Compound, Space group, System, Functional, Remark, Result
full-Heusler AlFeCo₂, -, "lithium incorporated on the cobalt sublattice (Li(Co)), 12.5% Li-doped", GGA-PBEsol, -, density of states N(E) averaged over approximately EF ± 0.4 eV 0.514 states/eV per atom; spin polarisation near the Fermi level -15.67 %; net spin magnetic moment per cell 17.87 Bohr magnetons; largest single-site spin moment (m_max) 2.640 Bohr magnetons
AgAl3, P4/nmm, "(110) surface, 10.2 Å film", r2SCAN+SOC, doubtful: it includes the strain energy of another functional's geometry, surface energy 1.05 J/m2